Simulation summary

Sc2Mg3 (R-3m) by r2SCAN → unscreened plasma energy of the conduction electrons 3.43 eV, lowest plasmon energy ħω_pl 11.71 eV, plasmonic quality factor −ε<sub>1</sub>/ε<sub>2</sub> at 633 nm 0.86, total solar absorptance of an opaque surface 30 %, daylight transmission at 10 nm thickness 28 %, width of the hyperbolic frequency range 0.00 eV
NdI₂Br (C2/m) by r2SCAN+rVV10 → valence band DOS mass 1.5 m_e, N<sub>V</sub> (300 K) 4.5e+19 per cm³, energy separation between the two highest valence bands 0.27 eV
CaMg7Zn5 (Imm2) by r2SCAN → E<sub>form</sub> -0.1 eV atom⁻¹
ZrCu<sub>3</sub>Zn<sub>9</sub> (C2/m) by r2SCAN (remark: metallic, and in good metals electrons carry most of the heat) → bulk modulus divided by modulus of rigidity 1.94, longitudinal speed of sound 5.03 km s⁻¹, shear-wave speed c<sub>s</sub> 2.78 km s⁻¹, Debye sound velocity v<sub>D</sub> 3.10 km s⁻¹, Debye temperature θ<sub>D</sub> 384 K, minimum lattice thermal conductivity κ<sub>min</sub> 1.0 W/(m·K)